Crystal	Symmetry	Case	Method	Remark	Initial-state Se 3d binding-energy shift from the perfect crystal (mean over 4 atoms 2.5 Å from the defect's centre, the lower in value of 2 sorts there) [eV]	Initial-state Se 3d binding-energy shift from the perfect crystal (mean over 2 atoms 2.5 Å from the defect's centre, the higher in value of 2 sorts there) [eV]	Initial-state W 4f binding-energy shift from the perfect crystal (mean over 2 atoms 3.0 Å from the defect's centre) [eV]	Initial-state W 4f binding-energy shift from the perfect crystal (mean over 2 atoms 3.3 Å from the defect's centre) [eV]	Initial-state W 4f binding-energy shift from the perfect crystal (mean over 2 atoms 3.6 Å from the defect's centre) [eV]	Initial-state Se 3d binding-energy shift from the perfect crystal (mean over 3 atoms 4.0 Å from the defect's centre) [eV]
2H-WSe2	P63/mmc	Re on W's site, 2H polytype, at the measured lattice, charge -1	r2SCAN	such values missed their lab check, which had only other elements	-0.34	-0.23	-0.26	-0.21	-0.54	-0.27